Simulation summary

* rhombohedral ErNbC₂ (R3̄m): MACE-MPA-0 (machine-learned potential) incompressibility 228 GPa
* Ru7Co (Amm2), +0.5% uniaxial strain along [001]: DFT (PBEsol) atomic volume 13.0 Å³/atom